Computed values

[PET-OMat-S (machine-learned potential)] B2NP (P-4m2), biaxially strained by +3% in the (110) plane: volume per atom = 9.0 Å^3/atom
[N12] ZrHfZn (I4mm): E_form = -0.15 eV per atom